Simulation summary

At the r2SCAN level, HfNSnZr [P-6m2] shows a density of states N(E) averaged over approximately E_F ± 0.4 eV of 0.423 states/eV per atom.
At the PBEsol level, Ge₂LaRh [Cmcm] shows a density of states N(E) averaged over approximately E_F ± 0.4 eV of 0.529 states/eV per atom.